Simulation summary

As3GaIn7Sb5 (P3m1), pressurized to 2 GPa by r²SCAN → cell volume per atom 30.8 Å³ per atom
Al2C2Ta (Imm2) by HSE → mean density of states in a window of roughly ±0.4 eV centred on E_F 0.306 states/eV per atom
AgScSe4Ti (Imma) by PET-OMat-S (machine-learned potential) → cell volume per atom 24.2 Å³ per atom
Sr2BiSbO6 (R-3), at 8 GPa by N12-SX → computed minimum vertical band gap 4.425 eV
Al3Ga3N4P2 (P3m1), uniaxial strain ε = -4.5% along [11-20] by PET-OMat-S (machine-learned potential) → cell volume per atom 13.5 Å³ per atom
orthorhombic FeSi2, -3% biaxial strain parallel to (010), zero out-of-plane strain by DSH → computed band gap 1.59 eV; vs measured: unstrained FeSi2 (Cmce): band gap = 0.88 eV (thermal gap, extrapolated to 0 K, intrinsic resistivity)
Fe4TaZn (F-43m) by PBEsol+SOC → computed band gap 0.00 eV
GaMn2O6V (R3), under biaxial strain of -0.8% in the (0001) plane by r²SCAN → strain component in the direction normal to (0001) 0.710 %
ordered BaS0.25Se0.75 (R-3m) by HSE → computed band gap 2.90 eV
Al5MoTi6 (Cmmm) by optPBE-vdW → cell volume per atom 16.2 Å³ per atom
CoMgO6Zn4 (P3) by GGA-PBEsol → net magnetization 0.25 μ_B/atom
Bi6SeSn3Te11 (Cm) by rev-vdW-DF2 → hole conductivity effective mass (directional harmonic mean) 0.097 m0
Au2SbSn (P-6m2) by PET-OMat-S (machine-learned potential) (remark: without LO-TO splitting) → highest-frequency Γ mode without LO–TO splitting 148 cm⁻¹
Co2Fe3 (P-3m1), under biaxial strain of -1.5% in the (0001) plane by GGA-PBEsol → net magnetization 2.25 μ_B/atom
La2NiO6V (R-3), +1% biaxial strain parallel to (0001), zero out-of-plane strain by GGA-PBEsol (remark: not the ground state) → mean density of states in a window of roughly ±0.2 eV centred on E_F 0.567 states/eV per atom, near-E_F spin polarization 34.49 %, maximum local spin moment 1.347 μ_B, energy difference ΔE with respect to the unstrained lattice 2.632 meV per atom, avg. in-plane stress (+ = tension) 4.028 GPa
antiperovskite InNTi3 by SevenNet-l3i5+D3(BJ) (machine-learned potential) → formation enthalpy -0.99 eV atom⁻¹